We ran vdW-DF-C09 on tetragonal Pb$_{2}$TiSiO$_{6}$ (P4/mmm) and found that its direction-averaged hole mass m$_{h}$ (harmonic mean) is 0.400 m_e.
When rhombohedral lead tin phosphide (PbSnP$_{2}$) (R3m) is calculated with PBE+D3, the direction-averaged hole mass m$_{h}$ (harmonic mean) is 0.414 m_e.